Computed values

PBE run on Tb2Fe5Zn2 (R-3m) finished: ΔEf = -0.10 eV atom⁻¹